{"compound": "C12H14Cl2N2", "space_group": "Pnnm", "method": "HSE06 hybrid DFT", "computed least direct gap [eV]": 2.92, "computed band gap with spin-orbit coupling [eV]": 2.90}
{"compound": "Ca2Pd4Ga3Ge", "space_group": "P-4m2", "method": "r2SCAN meta-GGA", "quadrupole coupling size (Ge) [MHz]": 31.8, "highest NQR line (Ge) [MHz]": 5.31}
{"compound": "La2W2N5", "space_group": "P4/mmm", "method": "r2SCAN meta-GGA", "remark": "metallic, and in good metals electrons carry most of the heat", "bulk over shear modulus": 1.85, "longitudinal sound speed [km/s]": 6.14, "transverse sound speed [km/s]": 3.44, "mean sound speed [km/s]": 3.83, "Debye temperature [K]": 478, "minimum lattice thermal conductivity [W/(m K)]": 1.3}
{"compound": "MgSnF6", "space_group": "Fm-3m", "method": "r2SCAN meta-GGA", "electron density of states mass [m_e]": 0.63, "effective density of conduction states at 300 K [per cm³]": 1.3e+19, "distance to the next conduction band [eV]": 4.64, "hole mass [m_e]": 3.7, "hole density of states mass [m_e]": 16, "effective density of valence states at 300 K [per cm³]": 1.7e+21}
{"compound": "CuSnAs", "space_group": "P3m1", "method": "r2SCAN meta-GGA", "reflectance (450 nm) [%]": 62, "reflectance (550 nm) [%]": 63, "reflectance (633 nm) [%]": 66, "reflectance (650 nm) [%]": 66}
{"compound": "BaInSn", "space_group": "P-6m2", "method": "r2SCAN meta-GGA", "volume [Å³ per atom]": 35.5}
{"compound": "C15H7BBr4F2N2", "space_group": "C2/c", "method": "r2SCAN+rVV10", "distance to the next valence band [eV]": 0.00}
{"compound": "AgCuIn10S16", "space_group": "P-4m2", "method": "r2SCAN meta-GGA", "gap slope with pressure [meV/GPa]": 73.2, "computed gap slope with log volume [eV]": -5.44, "hydrostatic bulk modulus [GPa]": 74.3}